Computed values

At the DFT (r2SCAN) level, layered hexagonal (held flat) AlN with Cr on 41.7% of the cation sites (stress-free, one quasi-random Al28Cr20N48 cell) (remark: not checked against measurements; an electronic state is unsure; a structure has almost no gap, so the k-mesh may be too coarse; sensitive to the k-mesh or electronic state) shows an energy relative to the wurtzite phase of 6.8 meV per formula unit.

At the dielectric-dependent range-separated hybrid r²SCAN level, S-for-N substitution in a suspended h-BN monolayer (remark: the conduction band edge is a weakly bound state; such values missed their lab check) shows a transition level below conduction band (+1/0) of 3.20 eV and a transition level below conduction band (0/-1) of 1.61 eV.

According to r²SCAN + spin-orbit coupling + Boltzmann transport with a constant mean free path, La4B2CI5 (C2/m) (r2SCAN structure, axes b < c < a) (remark: not checked against measurements; without dispersion, so weakly bound layers or chains may lie too far apart) has a transverse orbital magnetoresistance Δρ/ρ (averaged over three axes, with field times mean free path at 100 T nm) of 1.6 %, a transverse orbital magnetoresistance Δρ/ρ (averaged over three axes, with field times mean free path at 1000 T nm) of 130 %, a longitudinal orbital magnetoresistance Δρ/ρ (averaged over three axes, with field times mean free path at 100 T nm) of 0.98 % and a longitudinal orbital magnetoresistance Δρ/ρ (averaged over three axes, with field times mean free path at 1000 T nm) of 42 %.

At the RPBE//rev-vdW-DF2 level, CH<sub>3</sub>NC(CH<sub>3</sub>)(O)O adsorbed on the Cu(111) surface (remark: the same calculation in rev-vdW-DF2 missed its lab check; some starts fell apart, so it may be short-lived) shows a formation energy (against CH4(g), NH3(g), H2O(g) and H2(g)) of 6.77 eV.

At the HSE06 ΔSCF on r²SCAN+rVV10 geometries level, an F atom (bonded to Zn and Ga of the surface) of reacted CF2 (split into CF (on Ga and O) and F (on Ga and Zn)) on bare amorphous InGaZnO4 (coverage 0.86 per nm²) (remark: not checked against measurements; one small patch, and a learned potential made the glass; other products may be lower) shows a core-level F 1s binding-energy shift (relative to F bonded to C in gaseous CF2) of -5.31 eV.

At the one-shot HSE06 on r²SCAN+rVV10 orbitals and geometries level, a freestanding (101)-oriented tetragonal HfO<sub>2</sub> (P42/nmc) thin film with a thickness of 3 cation layers (indexed on a 3.6 × 3.6 × 5.2 Å cell, bare) (remark: not checked against measurements; the k-mesh can miss a band edge) shows an electron affinity (from the bulk band edge, mean of both faces) of 2.06 eV.

At the optB88-vdW//r²SCAN+rVV10 level, the reaction HfCpCl3 → Hf(C5H5)Cl2* + Cl* (HfCpCl3 = trichloro(cyclopentadienyl)hafnium) at a full inhibitor layer of butanethiol (bound by BuSH → C4H9S* + ½ H2; 5.7 per nm²), less one molecule per cell, on pristine Ru(0001) (1.57 nm² cell) (remark: not checked against measurements; the inhibitors move aside, over an unknown barrier; the top may be a constrained point on the way into the layer) shows a transition-state energy (relative to the separated reactants) of 0.31 eV and a shift of the transition-state energy by the inhibitor (inhibited less uninhibited surface, each at its best site) of 2.59 eV.

At the ωB97M-V with measured sublimation enthalpies and rev-vdW-DF2's formation energy of the solid level, the reaction Sc(Me-amd)3(g) + 3/2 [AlI3]2(g) + 3 H2(g) → Al3Sc(s) + 3 CH3CHNCH3(g) + 3 HCN(g) + 9 HI(g) (Me-amd: N,N'-dimethylacetamidinate) (remark: this method missed its lab check) shows a reaction enthalpy at 298 K of 17.15 eV.

According to RPBE-D3//r²SCAN+rVV10, HCHO on hydroxylated α-quartz SiO<sub>2</sub>(0001) with 9.7 geminal (Q2) silanols per nm² (coverage 0.70 per nm², intact) (remark: the same calculation in r2SCAN+rVV10 missed its lab check; at best metastable, as a reacted form is lower in r2SCAN+rVV10) has an adsorption energy (negative if bound) of -0.26 eV.

At the PBE0-D3(BJ)/SMD//B3LYP-D4 with 12 explicit outer waters level, the aqueous equilibrium [Hg(H2O)6]²⁺ + NO3⁻ ⇌ [Hg(NO3)(H2O)5]⁺ + H2O (ligand, in any protonation state: nitrate) (remark: the same calculation in ωB97M-V/SMD missed its lab check; the method's mean absolute error on like measurements is 2.2 log units) shows a log10 of the binding constant at 25 °C of 2.5.

According to DD-r²SCAN, a substitutional scandium impurity at the titanium site (Sc<sub>Ti</sub>) in anatase TiO<sub>2</sub> (I4<sub>1</sub>/amd, no. 141) (in its lowest form at each charge) (remark: not checked against measurements) has a relaxation volume (charge -1, Fermi level at the valence band top) of 6.4 Å³, a relaxation volume (charge -1, Fermi level at the conduction band bottom) of 6.6 Å³, a slope of the formation energy with tensile biaxial strain in the (001) plane (charge -1, Fermi level at the valence band top) of -117 meV/% and a slope of the formation energy with tensile strain under uniaxial stress along [100] (charge -1, Fermi level at the valence band top) of -47 meV/%.

According to harmonic transition-state theory on r²SCAN+rVV10//rev-vdW-DF2, the conversion of adsorbed (CH<sub>3</sub>)<sub>3</sub>CNH<sub>2</sub> and adsorbed oxygen into adsorbed CH<sub>3</sub>C(CH<sub>2</sub>)(CH<sub>3</sub>)NH<sub>2</sub> and adsorbed OH on Mo(110) (remark: the same calculation in rev-vdW-DF2 missed its lab check on barriers) has a log10 of the forward rate constant in s⁻¹ (200 °C, per site at unit coverages) of -2.2, a log10 of the forward rate constant in s⁻¹ (300 °C, per site at unit coverages) of 0.2, a log10 of the forward rate constant in s⁻¹ (400 °C, per site at unit coverages) of 1.9 and a log10 of the backward rate constant in s⁻¹ (300 °C, per site at unit coverages) of 5.4.

According to DFT (r2SCAN), a Zn atom (neighbours O at 1.92, 1.95 and 1.99 Å; H at 1.71 Å; nearest metal In at 3.21 Å; 1.71 Å from the defect) at interstitial H (charge -1; as H on metal; nearest metals Zn at 1.7 Å, In at 1.9 Å, In at 2.9 Å, Zn at 3.1 Å and In at 3.5 Å) in amorphous InGaZnO_x (In/Ga/Zn molar ratio 5/1/3) (remark: not checked against measurements; a learned potential made the glass; usually not the lowest form at this charge; includes a lasting rearrangement of the glass; without the cell's charged background, about 0.2 eV higher per unit of positive charge; with the core hole its sign may differ) has an initial-state Zn 1s binding-energy shift (relative to its element's mean in the defect-free film) of 0.32 eV and an initial-state Zn 1s binding-energy shift (relative to the same atom without the defect) of 0.50 eV.

According to r²SCAN+rVV10, the reaction Ge-H* + HfCl4 → Ge-Cl* + HfHCl3 (ligand's swap with surface hydrogen) on Ge(100)-(2×1), with one H on each dimer atom (1.28 nm² cell) has a length of the new Ge-Cl bond in the product of 2.19 Å.

According to DFT (r2SCAN), an H atom (of a hydroxyl; nearest O at 0.978 and 2.14 Å; its O has In at 2.18 Å (which has 5 O), In at 2.30 Å (6 O), In at 2.63 Å (6 O)) at interstitial H (charge +1; as a hydroxyl; nearest metals Zn at 2.7 Å, In at 2.7 Å, In at 2.9 Å, Zn at 3.0 Å and In at 3.2 Å) in amorphous In-Zn oxide (In:Zn = 2:1) (remark: such values missed their lab check, which had only other elements; a learned potential made the glass) has a quadrupole coupling C_Q of ²H of 0.260 MHz and a field-gradient asymmetry η of 0.02.

According to r²SCAN+rVV10//rev-vdW-DF2, IrO adsorbed on Ir(111) (remark: the same calculation in rev-vdW-DF2 missed its lab check) has a formation energy (against Ir(s), H2O(g) and H2(g)) of 1.35 eV.